zincite (ZnO), Te substitutional on O (Te_O), charge +1, spin 1/2, about C1 symmetry, nucleus: O with 4 Zn at 1.94 to 2.00 Å, 3.37 Å from the atom with the most spin | r²SCAN on HSE06 geometries | quadrupole coupling eQVzz/h of ¹⁷O: -0.90 MHz | net spin on the atom (in its Voronoi cell): 0.066 electrons
Rh (Fm-3m), (111) cleavage through a layer of substitutional Os on Rh sites, Os coverage 4.0 atoms nm⁻² or 1 per 4 primitive 1×1 cells, no net cell charge, cleavage through a 2.19 Å interlayer gap, Os on the relaxed free surface after separation | r2SCAN meta-GGA (remark: r2SCAN probably overstates the clean faces' magnetism) | work function (of the face with Os): 5.24 eV
Zr-site Ag in amorphous Ni50Zr50, average over sites | r2SCAN meta-GGA (remark: this method missed its lab check; a learned potential made the glass; only 1 site gave a value; sites were chosen for an easy hop of the host's atom) | activation energy of the vacancy hop relative to Zr's own (barrier difference less binding): 0.31 eV
baddeleyite (ZrO2), Hf substitutional on Zr next to a Mg substitutional on Zr (Hf_Zr–Mg_Zr), charge -1, spin 1/2, about C1 symmetry, nucleus: Zr with 7 O at 2.03 to 2.25 Å, 2.2 Å from the atom with the most spin | DD-PBE0 on HSE06 geometries (remark: this charge is never the stable one; the isotropic part lacks core polarization) | axial ⁹¹Zr hyperfine coupling b (A∥ = a + 2b): 0.63 MHz
conversion of adsorbed Ru(acac)3 into adsorbed Ru(acac)2 plus adsorbed acac on Ru(0001) covered beforehand with 5.7 NH per nm², 1.59 nm² cell, acac: acetylacetonate | rev-vdW-DF2 (remark: this method missed its lab check on clean surfaces' barriers; the barrier may be far too high, as the path may not begin at the reactant's lowest pose; DFT didn't follow the whole path; the clean surface's value is doubtful) | energy of the transition state less that on the clean surface, both relative to the gas: 1.49 eV
α-cristobalite SiO2(101) slab with single (Q3) silanols at a coverage of 4.9 nm⁻², intact adsorbed Et2S, adsorption density 0.61 nm⁻² | r²SCAN on r²SCAN+rVV10 geometries | shift of the vacuum level by the adsorbate (relative to the adsorbate-free surface): -0.09 eV
reaction H2O* → OH* + H* on Ir(111) precovered with 1.9 hfac per nm², 1.61 nm² cell, hfac: hexafluoroacetylacetonate | rev-vdW-DF2 (remark: not checked against measurements; the layer rearranges into a higher form than its reference, and a lower one may exist) | reaction energy (each species adsorbed separately): 0.52 eV
initially bare Si(111), with adatoms and rest atoms (2×2), after adsorbing 3.9 Br per nm², removal of one surface atom as SiBr4(g), 1.53 nm² cell | HSE06//r²SCAN+rVV10 (remark: not checked against measurements; an upper bound) | removal energy (at the easiest site found, with any ligands taken from the surface): 4.94 eV
Al4Sb3As (P-43m), Rh substitutional on Al (Rh_Al), alloy with an ordered atomic arrangement | HSE06 hybrid DFT (remark: a lower state may be missing) | zero phonon line (hole capture at charge -1): 0.93 eV | relaxation energy (hole capture at charge -1): 0.12 eV | mean phonon energy (hole capture at charge -1): 30 meV | classical barrier to nonradiative capture (hole capture at charge -1): 1.29 eV | emission peak if radiative (hole capture at charge -1): 0.80 eV | emission width at 300 K (hole capture at charge -1): 0.20 eV
Al2O3 (R-3c), cleavage along a (01-12) plane decorated with H interstitials, corundum lattice, H sheet concentration 4.1 at./nm² (1 per primitive surface unit cell), cell neutral overall, parted between atomic planes initially 1.35 Å apart, both halves ending in O | r2SCAN meta-GGA | largest atomic magnetic moment (at a rigid opening of 2.2 Å): 0.28 μB | largest atomic magnetic moment (rigidly separated, far apart): 0.28 μB
clean (110) surface of molybdenum, band of the rock of CH3 bonded to C (mixed with the twist of CH2 bonded to C and Zn; the 5th highest in wavenumber of 5 such; one mode per cell) at the reacting site after the step ZnEt2 → ZnEt* + Et*, supercell cross-section 1.1 nm² | r²SCAN+rVV10 (remark: such values missed their lab check in r2SCAN+rVV10; the product may have lower forms) | harmonic wavenumber: 898 cm-1 | harmonic wavenumber with D in place of H: 646 cm-1
beta-Si3N4 (P63/m), interstitial Ta atom (Ta_i), net magnetization 2 μB (q = +3), 3 μB (q = +2) | HSE06 hybrid DFT (remark: such energies were too low in their lab check) | vertical emission energy if radiative (electron capture at charge +3): 4.62 eV | vertical photoionization energy (electron release from charge +2): 5.55 eV | vertical emission energy if radiative (hole capture at charge +2): 0.21 eV | vertical photoionization energy (hole release from charge +3): 1.15 eV
monolayer of MoS2, then modified (S replaced by 2 O: 5.7 per nm²), recoil ejection of Mo from the surface, kick along the outward normal to the Mo atom, which has 3 Mo-S and 3 Mo-O bonds to the surface and lies 3.67 Å below the highest atom, 1.40 nm² cell at 0 K | HSE06 on r²SCAN geometries (remark: not checked against measurements) | frozen-atom removal energy (to take neutral Mo far away with every atom frozen): 13.28 eV
O vacancy with added 2 F near the interface of SiO2 on Si0.75Ge0.25(001) strained to Si, d_int = 0.3 Å (in Si0.75Ge0.25, from interface #1) | HISS (remark: one site in one model; shallow levels aren't counted; includes a wider rearrangement of the stack) | stable charge across the gap of Si0.75Ge0.25: 0.00 e
monoclinic (P21/c) Hf0.5Zr0.5O2 with Pr on 18.8% of the cation sites and compensating vacancies on 4.69% of the O sites, stress-free, one quasi-random Hf13Zr13Pr6O61 cell | HSE06 hybrid DFT (remark: not checked against measurements; the monoclinic phase is strongly distorted) | mean optical permittivity: 4.23
wurtzite GaN (P63mc), B substitutional on N (B_N), q = -1, spin 1/2, defects at 1×10²⁶ m⁻³, phonon-electron scattering omitted, mean over crystal directions | r²SCAN + T-matrix and Boltzmann transport (remark: this method missed its lab check on dopants that give free carriers; the defect's scattering is probably a little low; leaves out scattering by the defect's spin or reorientation; the change in the bonds probably reaches beyond the atoms calculated) | lattice thermal conductivity at 200 K: 135 W/(m K) | lattice thermal conductivity at 400 K: 84.1 W/(m K) | lattice thermal conductivity at 600 K: 63.1 W/(m K)
substitutional H at a site 2.3 Å below the Pd(111) surface, H at the side of the vacancy, vacancy formation included | rev-vdW-DF2 | height of H above the clean surface's top atoms: -0.83 Å | displacement of H from the lattice site: 1.43 Å | distance from H to the nearest Pd: 1.78 Å | Bader charge of H: 0.00 e | largest displacement of a host atom: 0.07 Å
intermediate in the gas-phase ligand-exchange reaction RuHCl(CO)3 + AlH3 → RuH2(CO)3 + AlH2Cl, S = 0, new bonds formed and old bonds not yet broken | ωB97X-D3(BJ) | Al-Cl distance (bond that the reaction forms): 2.22 Å | Al-Cl Mayer bond order (bond that the reaction forms): 0.75
TiSi2 (Fddd), Ca substitutional on Ti (Ca_Ti) | PBEsol on r²SCAN geometries (remark: not checked against measurements) | solution energy (against bulk Ca and bulk Ti): 3.57 eV
gaseous ZnCpEt, name: (cyclopentadienyl)(ethyl)zinc | G0W0@ωB97X-D3(BJ)//ωB97X-D3(BJ) (remark: not checked against measurements) | binding energy of occupied level 14 (counted from the highest, with levels of like energy grouped): 22.5 eV | binding energy of occupied level 15 (counted from the highest, with levels of like energy grouped): 23.5 eV | binding energy of occupied level 16 (counted from the highest, with levels of like energy grouped): 27.0 eV
2H-WS2 (P63/mmc) substitutionally doped with iodine to 3.7×10²⁰ cm⁻³ (1% of the sulfur sites), layered crystal in bulk form, neutral dopant superlattice, r2SCAN+rVV10 cell parameters of the undoped host, SOC excluded | LAK on r²SCAN+rVV10 geometries (remark: not checked against measurements; its carriers are neither clearly free nor bound) | magnetic moment per dopant: 0.68 μB | magnetic moment on I: 0.03 μB | magnetic moment on I's neighbors: 0.41 μB
Si0.5Ge0.5(100)-(2×1), with one Cl on each dimer atom, one impact of a neutral 15 eV Ar atom, incident along the normal, aimed at a point 0.1 Å from the middle of the widest gap between the top atoms, on a line that passes 1.85 Å from Ge 1.2 Å below the top and 0.23 Å from Ge 2.5 Å below the top, slab at 0 K, depths below the host's highest atom, negative above it | r²SCAN molecular dynamics (remark: one trajectory, not a mean) | gain in potential energy (at 1.3 fs): -0.03 eV | gain in potential energy (at 8.9 fs): 0.02 eV | gain in potential energy (at 16.6 fs): 0.30 eV | gain in potential energy (at 24.3 fs): 0.82 eV | gain in potential energy (at 32.2 fs): 1.09 eV | gain in potential energy (at 40.2 fs): 0.81 eV
hydrogenated amorphous carbon (a-C:H, 36 at.% H, C96H54 cell), reaction C-C + HBr → C-Br + H-C of one molecule with one C-C bond, at one 1.58 Å bond picked for a low transition state, with the attacked C bonded to 4 C, and the leaving C to 1 H and 2 C at angles of 110° and 125° to the bond, at the transition state | r²SCAN+rVV10 (remark: the glass is a bond-switching model; a higher saddle may lie on the way) | Bader charge of the attacked C: 0.01 e | Bader charge of the leaving C: -0.13 e | Bader charge of the molecule's Br: -0.43 e | Bader charge of the transferred H: 0.02 e
monoclinic (P21/c) HfO2 with La on 12.5% of the cation sites and F on 6.25% of the anion sites, stress-free, one quasi-random Hf28La4O60F4 cell | r²SCAN+rVV10 | mean Born effective charge of La: 4.31 e | mean Born effective charge of Hf: 5.08 e | mean Born effective charge of O: -2.56 e | mean Born effective charge of F: -1.54 e